compound, symmetry, case, theory, remark, result
Ag-Sn compound Ag₂Sn, "P6̄2m, no. 189", "Pb_Ag (13-fold site), 1-in-18 replacement", HISS, doubtful: it relaxed to a cell whose proportions differ from the given one's by over 8%, density of electronic states g(E) within roughly 0.4 eV on either side of the Fermi level 0.259 states/eV per atom
Co-Al compound Co₅Al, "P6̄2m, no. 189", "V_Co× (next to 3 Al and 9 Co), supercell of 36 atoms", r²SCAN, -, density of electronic states g(E) within roughly 0.4 eV on either side of the Fermi level 0.827 states/eV per atom; electron spin polarization in an energy window around EF -61.57 %; maximum atom-resolved spin moment 1.859 μ_B
W2Ru4IrPt, Amm2, -, r²SCAN, -, density of electronic states g(E) within roughly 0.4 eV on either side of the Fermi level 0.520 states/eV per atom; VRH shear modulus G 202.4 GPa; modulus of elasticity (Hill average) 507.2 GPa; ΔE_mix vs. Cmcm WRu₂Ir and Cmcm WRu₂Pt -4.183 meV atom⁻¹; Hill-averaged Poisson ratio 0.253; aggregate compressional wave velocity VP 6.017 km s⁻¹
Ta-Mo compound Ta₇Mo, "P4/mmm, no. 123", -, HSE, -, density of electronic states g(E) within roughly 0.4 eV on either side of the Fermi level 0.991 states/eV per atom
Ba2AuGa3Ge4, P-4m2, "neutral Au-on-Ga antisite (5-fold site), 40-atom cell", r²SCAN, -, density of electronic states g(E) within roughly 0.4 eV on either side of the Fermi level 0.310 states/eV per atom
titanium oxybromide, "Pmmn, no. 59", "Se_Br, 1-in-8 replacement", rVV10, -, density of electronic states g(E) within roughly 0.4 eV on either side of the Fermi level 0.748 states/eV per atom
scandium monotelluride, "P6₃/mmc, no. 194", "(112̄0) surface plane, slab thickness = 6.1 Å", r²SCAN, -, density of electronic states g(E) within roughly 0.4 eV on either side of the Fermi level 0.724 states/eV per atom
gamma2-Mn5Al8, R3m, "Ti substituting for Al (next to 8 Al and 3 Mn), 1 in 16", GGA-PBEsol, -, density of electronic states g(E) within roughly 0.4 eV on either side of the Fermi level 0.661 states/eV per atom; electron spin polarization in an energy window around EF -5.53 %; total spin magnetic moment of the cell 1.432 μ_B; maximum atom-resolved spin moment 1.046 μ_B